First-principles data

Formula, Symmetry, System, Functional, Result, experiment
LaAlSc₂O₆, #164, -, DFT (r2SCAN), effective mass of electrons 0.86 m_e, -
2H-SiC, #186, (0001)-plane biaxial strain: -2%, DFT-PBEsol, computed lowest direct band-gap energy E_dir 4.103 eV, "unstrained SiC (3C, F-43m): smallest direct gap 6.0 eV (298 K)"